First-principles data

compound & system & theory & result \\
\hline
C$_{4}$H$_{6}$NO$_{4}$⁻ in aqueous solution & singlet, protonated at amine N; ligand, in any protonation state: L-aspartate & ωB97M-V/SMD//B3LYP-D4 with no outer waters & IAO charge on the most negative donor atom -0.75 e; max q$_{IAO}$(H) 0.375 e \\
C$_{6}$H$_{6}$O$_{7}$ dianion in water & singlet, closed by a hydrogen bond from an acidic OH to another of its oxygens, protonated at alcohol O and carboxyl O; ligand, in any protonation state: citrate & ωB97M-V/SMD//B3LYP-D4 with no outer waters & IAO charge on the most negative donor atom -0.75 e; max q$_{IAO}$(H) 0.376 e \\
CHN$_{4}$⁻ in aqueous solution & singlet; ligand, in any protonation state: tetrazolate & ωB97M-V/SMD//B3LYP-D4 with no outer waters & IAO charge on the most negative donor atom -0.40 e \\
HCN dissolved in water & singlet, protonated at C; ligand, in any protonation state: cyanide & ωB97M-V/SMD//B3LYP-D4 with no outer waters & IAO charge on the most negative donor atom -0.37 e \\
C$_{2}$HO$_{4}$⁻ in aqueous solution & singlet, protonated at carboxyl O; ligand, in any protonation state: oxalate & ωB97M-V/SMD//B3LYP-D4 with no outer waters & IAO charge on the most negative donor atom -0.72 e; max q$_{IAO}$(H) 0.426 e \\
singly charged C$_{3}$H$_{11}$N$_{2}$ cation in the aqueous phase & singlet, protonated at amine N; ligand, in any protonation state: 1,3-diaminopropane & ωB97M-V/SMD//B3LYP-D4 with no outer waters & IAO charge on the most negative donor atom -0.69 e; max q$_{IAO}$(H) 0.377 e \\